Task: estimate the PBEsol, with HSE06's band energies result for molybdenum disulfide (space group #194).
Answer: relative contribution of acoustic modes to the resistivity of holes, to the nearest 5% 70 %, hole transport relaxation time τ_h 240 fs, μ_p ∥ c (uniaxial crystal) 350 cm²/(V s), hole mobility along the highest-mobility axis (full matrix elements) 830 cm²/(V s), thermopower magnitude at a hole density of 10¹⁸ cm⁻³ from the same model 380 μV/K and density of states effective mass m*_d of holes from HSE06 bands 0.63 mₑ